Computed values

ωB97M-V//ωB97X-D3(BJ) predicts that the gas-phase ligand exchange SiH2F2 + BH3 → SiH3F + BH2F (remark: not checked against measurements) has a ΔrH(298 K) of 1.6 kJ/mol, a ΔG_rxn (100 °C, 1 bar) of -2.2 kJ/mol, a ΔG_rxn (200 °C, 1 bar) of -3.0 kJ/mol, a ΔG_rxn (300 °C, 1 bar) of -3.8 kJ/mol and a ΔG_rxn (400 °C, 1 bar) of -4.5 kJ/mol.

DFT (r2SCAN) predicts that Hf diffusion along the Σ5(310)[001] STGB in fcc Rh (remark: this method missed its lab check) has a Hf–V pair migration energy along [001] (Rh sites) of 1.35 eV, a Hf–V pair migration energy along [1-30] (Rh sites) of 1.52 eV and an Em^[001] (Hf interstitial/interstitialcy) of 1.42 eV.

LAK on r²SCAN geometries predicts that a Zn atom (bonded to 4 O; to 5 O without the defect; 3.90 Å from the defect) at an O vacancy (charge 0; the missing O was bonded to 4 Zn; nearest metals Zn at 1.5 Å, Zn at 1.7 Å, Zn at 2.4 Å, Zn at 2.9 Å and Zn at 3.0 Å) in Ga-Zn-O in the amorphous phase (Ga:Zn at. ratio 1:5) (remark: such values missed their lab check; a learned potential made the glass; includes a lasting rearrangement of the glass; the sign means little, as η is near 1) has a ⁶⁷Zn quadrupolar coupling constant C_Q of 23.8 MHz.

ωB97M-V/C-PCM//B3LYP-D4 gives reaction of In(OH)2(H2O)-OSn(OH)3 with HF in water breaking the In-O bond (cluster model of an In, Ga, Zn or Sn oxide such as IGZO or ITO) (3 added explicit waters, c(etchant) = 1 mol/L, via initial addition of the new group to the metal) (remark: this method missed its lab check; the change with temperature is unreliable; the metal has fewer neighbors than in many solids, so may react far more easily than its film; the metal may hold too few waters; ωB97M-V's barriers on metals are below measured ones; forms with a further bridge, which can be much lower, were left out) a log10(k_Eyring/s⁻¹) per bond at 80 °C with 1 mol/L etchant of 6.2.

r²SCAN+rVV10 gives the initially clean α-Al2O3(1-102) surface after adsorption of 8.2 HBr molecules per nm² (1.22 nm^2 surface supercell) (remark: a rebuilt layer, which a real surface needn't reach) a Bader charge before modification (mean), lifted surface O bonded to 1 added H of -1.70 e, a mean Bader charge of lifted surface O bonded to 1 H from the added atoms, after modification of -1.55 e, an average length of the intact O–Al back bonds before surface modification (lifted surface O bonded to 1 added H) of 1.800 angstrom and a mean intact O–Al back-bond length after modification for a raised surface O atom bound to 1 added H of 1.825 angstrom.

rev-vdW-DF2 gives N absorbed interstitially just under the Si-terminated ZrSi2(021) surface (axes c < a < b, the most weakly bound atom of an adsorbed layer of 4.9 N atoms/nm² (3 per cell), with the others left on the surface, most stable site up to 2.58 Å deep) (remark: this method missed its lab check on pure metals) a ΔE relative to on-surface N of 0.13 eV.

RPBE//r²SCAN+rVV10 gives the reaction F(g) → F(surface) on Nb(110) surface carrying 1.1 adsorbed fluorine atoms per nm², with no termination before adsorption (0.92 nm^2 surface supercell) (remark: r2SCAN+rVV10 missed its lab check) a mean ΔE_rxn from zero up to this coverage of -5.29 eV.

DFT (r2SCAN) predicts that Pr-doped polar orthorhombic Hf0.5Zr0.5O2 (Pca2₁) with Pr on 12.5% of cation sites and charge-compensating vacancies on 3.12% of O sites (mechanically free, single Hf14Zr14Pr4O62 SQS, monodomain, long axis as 1, polarization as 3, sign of P taken from the fluorite reference) (remark: not checked against measurements) has an e33 of -0.94 C/m2, an e31 of -0.82 C/m2, an e32 of -1.20 C/m2, an e15 of 0.04 C/m2 and an e24 of 0.67 C/m2.

DFT (r2SCAN) predicts that interstitial Pd at the perfect 60° dislocation in Si (space group Fd-3m) (Burgers vector 1/2⟨110⟩, line along ⟨110⟩, glide plane (111), core structure: glide set, with a 5/7 ring and its core atoms paired along the line, one defect per 15.4 Å of line) has a nearest-neighbor distance of Pd in bulk, q = 0 of 2.46 angstrom, a q_Löwdin(Pd), bulk, defect charge 0 of 0.43 e and a relaxation volume in the bulk, charge state 0 of 7.8 Å3.

PBEsol on HSE06 geometries predicts that a complex of a Be-for-Ga substitution and a P-for-N substitution in wurtzite GaN (space group P63mc) (charge 0, spin 1/2, about Cs symmetry, nucleus: Ga with 4 N at 1.94 to 1.95 Å, 4.77 Å from the atom with the most spin, mean of 2 alike) has a ⁶⁹Ga quadrupole coupling constant of 2.93 MHz and a N↑ − N↓ in the atom's Voronoi cell of 0.009 electrons.

DFT (PBEsol) gives substitutional Mn on Ni sites at the (111) twin boundary of MnP-type NiSi (1 solute atom per 1.14 nm²) (remark: not checked against measurements) a solute segregation energy to the energetically preferred site from a substitutional site in bulk NiSi (negative if bound) of 0.01 eV.

r²SCAN-D4//ωB97X-D3(BJ) predicts that the gas-phase ion-pair formation e⁻ + Y(vinyl)3 → Y(vinyl)2⁺ + C2H3⁻ + e⁻ (remark: not checked against measurements) has a thermochemical threshold Eth(0 K) of 8.10 eV.